Simulation summary

## SiO2 on Si(001) (model 3), Si vacancy (charge -1; spin moment 1 μB; 8.8 Å into the Si from the interface; nearest its centre are Si at 0.8 Å, Si at 2.1 Å and Si at 2.2 Å) in a stack
PBEsol on HSE06 geometries results
remark: atoms' shifts narrowly missed their lab check; one small model of the interface; atoms move off their sites
defect-induced Si 2p core-level binding-energy shift without final-state effects, for an individual atom 4.4 Å from the defect centre: -0.32 eV